{"formula": "Nb2Ru6B", "sg": "Fm-3m", "case": "tantalum-on-niobium substitution (TaNb), site fraction 1/8", "xc": "optB86b-vdW", "remark": "doubtful: it includes the strain energy of another functional's geometry", "energy of substitution [eV]": -0.25}
{"formula": "Mg2LaPd2", "sg": "I4/mmm", "case": "(100) surface, 8.2 Å film", "xc": "r²SCAN+SOC", "calculated band gap [eV]": 0.00}
{"formula": "FePt3Ga", "sg": "C2/c", "case": "(010) surface, 21.7 Å slab", "xc": "r2SCAN meta-GGA", "work function φ [eV]": 5.27}
{"formula": "In6PAs5", "sg": "R3", "case": "oxygen-on-arsenic substitution (OAs) (site 2 of 3), site fraction 1/20", "xc": "r2SCAN meta-GGA", "remark": "doubtful", "net spin magnetisation per cell [μ_B]": 0.500, "largest on-site spin moment [μ_B]": 0.016}
{"formula": "La2In2Zn2TeSe5", "sg": "Pm", "xc": "AM05", "me* [m₀]": 0.33}
{"formula": "TlCl (thallium monochloride)", "sg": "Fm-3m", "case": "(110) surface, 11.2 Å slab", "xc": "PET-MAD-S 1.6 (machine-learned potential)", "surface energy σ [J/m2]": 0.21}
{"formula": "VCl3 (vanadium trichloride)", "sg": "C2/m", "case": "2D sheet, layer count 1", "xc": "DFT-LDA", "work function φ [eV]": 5.88}
{"formula": "W5MoIr5Cu", "sg": "Pm", "case": "Ta substituting for W (site 5 of 5), 1 in 10", "xc": "DFT-LDA", "electronic density of states near the Fermi level (within about 0.4 eV) [states/eV per atom]": 0.615}
{"formula": "Nb3WMo2", "sg": "Cmmm", "case": "(100) surface, 4.5 Å slab", "xc": "HSE06 hybrid DFT", "electronic density of states near the Fermi level (within about 0.2 eV) [states/eV per atom]": 0.835}
{"formula": "YSiTe3", "case": "neutral yttrium vacancy (VY) in a sheet, 40-site supercell", "xc": "HISS", "calculated largest Eg near the Fermi energy [eV]": 1.234, "net spin magnetisation per cell [μ_B]": 3, "largest on-site spin moment [μ_B]": 0.289}
{"formula": "Sr2PdAg", "sg": "P21/m", "case": "(010) surface, 6.9 Å slab", "xc": "HSE06 hybrid DFT", "electronic density of states near the Fermi level (within about 0.2 eV) [states/eV per atom]": 0.581}
{"formula": "La6RuNi4Al3Sn", "sg": "P-6m2", "case": "neutral ruthenium antisite on the aluminum site (RuAl), 30-site supercell", "xc": "r2SCAN meta-GGA", "average nearest-neighbor outward relaxation at the defect site [Å]": 0.025, "greatest distance moved by any host atom [Å]": 0.253}
{"formula": "BaPtS6", "sg": "P-1", "case": "neutral S vacancy (next to 1 S), 24-atom cell", "xc": "r2SCAN meta-GGA", "average nearest-neighbor outward relaxation at the defect site [Å]": -0.837, "greatest distance moved by any host atom [Å]": 0.986}
{"formula": "MgHfIr2", "sg": "P4/mmm", "case": "(110) surface, 9.1 Å film", "xc": "SCAN+rVV10", "calculated band gap [eV]": 0.00}
{"formula": "V5Co", "sg": "Cmmm", "case": "(010) surface, 18.3 Å slab", "xc": "MEAM (force field)", "surface energy σ [J/m2]": 2.59}
{"formula": "TiMoS3Se", "sg": "R3m", "case": "neutral molybdenum vacancy (VMo), 24-atom supercell, elemental reference states", "xc": "r²SCAN+D3(BJ)", "remark": "doubtful: it includes the strain energy of another functional's geometry", "ΔEf [eV]": 5.78}